Computed values

When trigonal Ge2In2Sr (P-3m1) is calculated with r²SCAN, the plasma frequency ωp is 1.51 eV, the rms band velocity at the Fermi level is 5.49 ×10⁵ m/s, the ρλ is 132 ×10⁻¹⁶ Ω m², the smallest intraband plasma frequency is 1.08 eV, the maximum plasma energy ħω_p is 1.68 eV and the ρλ product along the best axis is 115 ×10⁻¹⁶ Ω m².
When hexagonal BaFe2Ga9 (P6/mmm) is calculated with r²SCAN, the plasma frequency ωp is 2.33 eV, the rms band velocity at the Fermi level is 4.34 ×10⁵ m/s, the ρλ is 50.3 ×10⁻¹⁶ Ω m², the smallest intraband plasma frequency is 2.13 eV, the maximum plasma energy ħω_p is 2.67 eV and the ρλ product along the best axis is 31.4 ×10⁻¹⁶ Ω m².